{"compound": "NiCuP", "space_group": "F-43m, no. 216", "system": "Zn substituting for Ni, 1 in 8", "method": "DFT (LDA)", "remark": "doubtful: it includes the strain energy of another functional's geometry", "energy of substitution [eV]": 0.74}
{"compound": "Nb2V3Fe", "space_group": "R-3m", "system": "Os substituting for Fe, 1 in 4", "method": "DFT-r2SCAN", "energy of substitution [eV]": -1.42}
{"compound": "ZnPd3Y2Si4", "space_group": "P-4m2, no. 115", "system": "Fe substituting for Pd (5-fold site), 1 in 12", "method": "PET-OMat-S (machine-learned potential)", "energy of substitution [eV]": 0.35}
{"compound": "orthorhombic TiCaO3", "system": "Cu substituting for Ca, 1 in 8", "method": "DFT-HSE06", "remark": "doubtful: it includes the strain energy of another functional's geometry", "energy of substitution [eV]": 6.23}
{"compound": "Al3La9O2", "space_group": "P-3m1, no. 164", "system": "N substituting for O, 1 in 4", "method": "DFT-PBEsol", "energy of substitution [eV]": 2.65}
{"compound": "gamma-Nb5Si3", "system": "vanadium substituting for Si, 1 in 12", "method": "DFT-PBEsol", "energy of substitution [eV]": 2.55}
{"compound": "Al3Ru5Ta2", "space_group": "P-1, no. 2", "system": "Si substituting for Al (site 1 of 2), 1 in 9", "method": "DFT-r2SCAN", "energy of substitution [eV]": 0.01}
{"compound": "Ru2SrO6", "space_group": "P-31m, no. 162", "system": "P substituting for O, 1 in 18", "method": "DFT-r2SCAN", "energy of substitution [eV]": 1.86}
{"compound": "HgCu2SiS2Se2", "space_group": "C2, no. 5", "system": "B substituting for Si, 1 in 4", "method": "DFT-r2SCAN", "energy of substitution [eV]": 1.19}
{"compound": "Ga2Ag3Sr", "space_group": "P6/mmm, no. 191", "system": "Sn substituting for Ga, 1 in 12", "method": "DFT-r2SCAN", "energy of substitution [eV]": 0.22}
{"compound": "Magnéli phase Ti6O11", "system": "Bi substituting for Ti (site 5 of 6), 1 in 12", "method": "DFT-PBEsol", "remark": "doubtful", "energy of substitution [eV]": 5.52}
{"compound": "PdMnTe2", "space_group": "R3m, no. 160", "system": "P substituting for Te (next to 3 Mn and 1 Pd), 1 in 14", "method": "DFT (LDA)", "remark": "doubtful: it includes the strain energy of another functional's geometry", "energy of substitution [eV]": 0.24}
{"compound": "Cd6ZnS4Se3", "space_group": "R3m", "system": "P substituting for S (site 3 of 4), 1 in 12", "method": "AM05", "remark": "doubtful: it includes the strain energy of another functional's geometry", "energy of substitution [eV]": 2.36}
{"compound": "ordered InP0.125As0.875", "space_group": "Pmm2, no. 25", "system": "C substituting for As (site 5 of 5), 1 in 14", "method": "DFT-r2SCAN", "energy of substitution [eV]": 3.46}
{"compound": "Mg2SiO4", "space_group": "Fd-3m, no. 227", "system": "Re substituting for Mg, 1 in 8", "method": "DFT-HSE06", "remark": "doubtful: it includes the strain energy of another functional's geometry", "energy of substitution [eV]": 6.66}
{"compound": "scheelite-type MoCaO4", "system": "Ir substituting for Ca, 1 in 8", "method": "DFT-PBEsol", "energy of substitution [eV]": 10.70}